InTaSe4 (C2/m, monoclinic) was studied in r²SCAN+rVV10, where its cell volume per atom equals 25.0 A^3/atom.

Within r2SCAN meta-GGA, Ba3RhAu (P21/m, monoclinic) is found to have a cell volume per atom of 36.8 A^3/atom.

SmPt3B (P4mm) was studied in r2SCAN meta-GGA, where its cell volume per atom equals 16.1 A^3/atom.

Rb3Pa2S5Cl2 (I4/mmm) was studied in r²SCAN+rVV10, where its cell volume per atom equals 31.4 A^3/atom.